## single C-for-Al substitution 2.2 Å under the mixed Al–Rh termination of RhAl(110), optimized geometry has C off its nominal site
BEEF-vdW on rescaled rev-vdW-DF2 geometries results
remark: the same calculation in rev-vdW-DF2 missed its lab check on pure metals; run without spin, though it may be magnetic
substitution energy (C taken from gaseous CH4 minus 2 H2, Al returned to solid Al): 5.59 eV
segregation energy (from the like site 4.3 Å deep, negative if this site is favored): -0.87 eV

## substitutional S at the Ti site 4.7 Å below the Si-terminated C54-TiSi2(111) surface, indexed with a < b < c, S off-site after relaxation
BEEF-vdW on rescaled rev-vdW-DF2 geometries results
remark: the same calculation in rev-vdW-DF2 missed its lab check on pure metals; the clean surface is partly reconstructed
substitution energy (S taken from gaseous H2S minus H2, Ti returned to solid Ti): 4.05 eV

## S in place of one Si atom 2.5 Å below the Ni/Si-terminated NiSi(111) surface, axes b < a < c
rev-vdW-DF2 results
remark: this method missed its lab check on pure metals
substitution energy (S taken from gaseous H2S minus H2, Si returned to solid Si): 0.82 eV
segregation energy (from the like site 4.9 Å deep, negative if this site is favored): 0.00 eV

## single Ga_Si defect 4.1 Å beneath the Si-terminated NbSi2(10-12) surface
RPBE on rescaled rev-vdW-DF2 geometries results
remark: the same calculation in rev-vdW-DF2 missed its lab check on pure metals
substitution energy (Ga taken from gaseous GaH3 minus 3/2 H2, Si returned to solid Si): -0.57 eV